Computed values

Calculations on Hf2VTe6 (space group C2/m) with rVV10 yield a frequency of the lowest Γ-point optical mode (negative values denote imaginary frequencies) of 41.61 1/cm.
With SevenNet-0 (machine-learned potential), we obtain for TiCoPtAl (space group Pmma) a frequency of the lowest Γ-point optical mode (negative values denote imaginary frequencies) of 71.48 1/cm.